Computed values

| Formula | Symmetry | System | Functional | Remark | Total magnetization of the cell [μB] | Highest spin magnetic moment among all atomic sites [μB] |
|---|---|---|---|---|---|---|
| lacroixite (NaAlPO4F) | - | neutral antisite Al on the P sublattice, periodic cell with 48 atoms | TM | - | 2 | 0.567 |
| monoclinic CuIrS$_{2}$ | No. 11 | substitutional Ti on the Ir site (TiIr), 1/8 substitution | r2SCAN+D3(BJ)-ATM | - | 1 | 0.789 |
| tetragonal SrCu$_{2}$O$_{2}$ | No. 141 | substitutional N on the O site (NO), with 25% nitrogen | r2SCAN meta-GGA | - | 1 | 0.308 |
| SrCaNI | R3m | Bi substituting for Ca, 1 in 7 | AM05 | - | 0.999 | 0.199 |
| trigonal Cs$_{2}$PuCl$_{6}$ | No. 164 | substitutional S on the Cl site (SCl), 1/18 substitution | PBEsol+U | doubtful | 11 | 4.006 |
| tetragonal Ni$_{2}$GeO$_{4}$ | No. 141 | substitutional Bi on the Ge site (BiGe), 1/4 substitution | GGA-PBEsol | - | 15 | 1.495 |
| trigonal Ba$_{5}$Ta$_{4}$O$_{15}$ | No. 164 | substitutional As on the O site (AsO) (site 3 of 3), 1/15 substitution | optB88-vdW | doubtful | 0.125 | 0.069 |
| zircon-type LuVO$_{4}$ | No. 141 | substitutional In on the vanadium site ($\mathrm{In_{V}}$), 1/6 substitution | r2SCAN+D3(BJ)-ATM | - | 2 | 0.383 |